{"formula": "monoclinic HfO2", "sg": "P2_1/c", "case": "Ta_i", "xc": "DD-RSH-CAM", "remark": "a lower state may be missing; this method missed its lab check", "most positive stable charge state [e]": 5, "lowest value of q among the stable charge states [e]": -1}
{"formula": "Mo(110), with half a layer of O in threefold hollows (2×1)", "case": "tetrakis(dimethylamido)hafnium adsorbed, 1.12 nm² cell", "xc": "r2SCAN+rVV10", "remark": "the adsorbed molecule has a nearly broken bond", "shift in the slab cell's dipole moment caused by adsorption (positive end towards vacuum counted as positive) [e Å]": 0.89, "work function change upon adsorption [eV]": -1.44, "zero-point correction to the adsorption energy, ΔE_ZPE [eV]": 0.17, "adsorption entropy ΔS_ads at 250 °C and 1 bar, harmonic approximation [J/(mol K)]": -307}
{"formula": "amorphous Ta2N with one added Ru atom", "case": "relaxed from the largest voids, mean over sites", "xc": "DFT (r2SCAN)", "remark": "not checked against measurements; a learned potential made the glass; the glass settled further at some sites", "formation energy in the Ru-rich limit (bulk Ru reference) [eV]": 0.15}
{"formula": "low-density amorphous SiO2", "case": "one Cl2 molecule, at one cell's bottleneck, in a ring of 10 Si and 10 O atoms, centred 2.78 Å from the nearest atom of the undisturbed glass, closest contact Cl to O 2.86 Å", "xc": "PBE0-D3(BJ) on r2SCAN+rVV10 geometries", "remark": "not checked against measurements; the glass is a bond-switching model", "permeation barrier (highest point on the lowest-barrier path through the glass, relative to the free gas) [eV]": -0.09, "energy barrier for diffusion along the easiest path through the glass (highest point minus lowest-energy site) [eV]": 0.41}
{"formula": "the reaction NH2* + O* → NH* + OH* on Ir(211)", "xc": "harmonic transition-state theory on optB88-vdW//rev-vdW-DF2", "remark": "the same calculation in rev-vdW-DF2 missed its lab check on barriers; the barrier may be too low, as DFT didn't follow the whole path; a much lower path may exist", "log10 of the forward rate coefficient in s⁻¹ per surface site at 200 °C, for unit coverages of the reactants": -5.6, "log10 of the forward rate coefficient in s⁻¹ per surface site at 300 °C, for unit coverages of the reactants": -2.5, "log10 of the forward rate coefficient in s⁻¹ per surface site at 400 °C, for unit coverages of the reactants": -0.2, "log10 of the site-normalized backward rate constant in s⁻¹ at unit coverages, 300 °C": 0.3}
{"formula": "V_O defect in amorphous In-Zn oxide, In/Zn = 1/2", "case": "Fermi level at the conduction band minimum, against ½O2", "xc": "HSE06 (relaxed in HSE06)", "remark": "a learned potential made the glass; not checked against measurements; some of its traps are shallow in r2SCAN, and may ionise in a larger cell", "std. dev. of formation energy over sites, q = 0 [eV]": 0.33}
{"formula": "α-Al2O3", "case": "P_Al, neutral, averaged over directions", "xc": "r2SCAN + T-matrix and Boltzmann transport", "remark": "this method missed its lab check", "defect density required to reduce the lattice thermal conductivity by 10% at room temperature [cm⁻³]": 3.9e+19, "defect density required to reduce the lattice thermal conductivity by 50% at room temperature [cm⁻³]": 7.2e+20}
{"formula": "the gas-phase reaction [Bi(OMe)3]2 → 2 Bi(OMe)3", "xc": "a collision-limit estimate on ωB97M-V//PBE0-D3(BJ)", "remark": "not checked against measurements", "upper limit of log10 k∞ (k∞ in s⁻¹) at 200 °C": 9.8, "upper limit of log10 k∞ (k∞ in s⁻¹) at 300 °C": 11.5, "upper limit of log10 k∞ (k∞ in s⁻¹) at 400 °C": 12.8}
{"formula": "rock salt TiC", "sg": "Fm-3m", "case": "Va_C-mediated B_C diffusion, path: the lowest for long-range travel", "xc": "DFT (PBEsol)", "remark": "a rival form or path lies close; not checked against measurements", "minimum eigenvalue of ΔPij = Pij(saddle) − ⟨Pij(ground state)⟩, averaged over orientations, P being the elastic dipole tensor (positive for expansion) [eV]": -5.5, "second-largest eigenvalue of the migration dipole tensor P_sad − ⟨Pgs⟩, ground state averaged over its orientations, positive sign for dilation [eV]": 2.9, "largest principal value of the saddle-point elastic dipole tensor relative to the orientationally averaged ground-state dipole tensor (positive for lattice expansion) [eV]": 25.4}
{"formula": "gas-phase reaction NbCl4(OtBu) → NbCl4 + OtBu", "xc": "r2SCAN-D4//PBE0-D3(BJ)", "remark": "not checked against measurements", "bond dissociation enthalpy at 298 K [kJ mol⁻¹]": 333.1}
{"formula": "unmodified Cu2O (111) surface", "case": "ordered monolayer of the phosphonic acid C6H6F9O3P (R-PO(OH)2 → RPO3H* + H*, R = 1H,1H,2H,2H-perfluorohexyl, H* on a surface anion), 3.23 molecules per nm², 1 per cell", "xc": "rev-vdW-DF2", "remark": "a non-stoichiometric surface may be more stable; includes a rearrangement of the surface", "n(gauche) for the tail bonds [per cell]": 0, "mean number of surface anchoring bonds [per molecule]": 1, "O(molecule)–Cu(surface) bond length [angstrom]": 1.86}
{"formula": "parallel-plate capacitor of wurtzite-type Al0.67Sc0.33N(0001) with both Al(111) plates grounded", "case": "10 cation planes thick, ordered alloy with zigzag chains of the rarer cation, fcc Al strained to fit the film, abrupt single-domain model, at the interface that the polarization points away from", "xc": "r2SCAN+rVV10", "remark": "not checked against measurements; an electrode reconstructed", "areal density of contacts between nitrogen in the film and aluminum in the electrode [per nm²]": 10.9, "d_min(N_film–Al_electrode) [angstrom]": 1.92, "average contact length d_avg from nitrogen in the film to aluminum in the electrode [angstrom]": 1.94, "areal density of contacts between scandium in the film and aluminum in the electrode [per nm²]": 14.5, "d_min(Sc_film–Al_electrode) [angstrom]": 2.96, "average contact length d_avg from scandium in the film to aluminum in the electrode [angstrom]": 3.24}